Q: What does r2SCAN+rVV10//rev-vdW-DF2 give for the loss of one H atom from adsorbed COOH to the Mo(111) surface, leaving CO$_2$* and H* (remark: not checked against measurements)?
A: The reaction energy relative to isolated adsorbed species, without coadsorbate interactions is -1.12 eV.

Q: What does RPBE//rev-vdW-DF2 give for the loss of one H atom from adsorbed CH$_3$C(C)CC(CH)CH$_2$ to the Ru(10$\bar{1}$5) surface, leaving CH$_2$C(C)CC(CH)CH$_2$* and H* (remark: not checked against measurements)?
A: The reaction energy relative to isolated adsorbed species, without coadsorbate interactions is -0.11 eV.